formula; symmetry; method; result
AuGe4La2Ni3; P-4m2; r2SCAN; volume 17.9 Å³/atom
Au2Bi4Pt; Cmmm; r²SCAN+rVV10; resistivity times mean free path along worst axis 25.5 ×10⁻¹⁶ Ω m²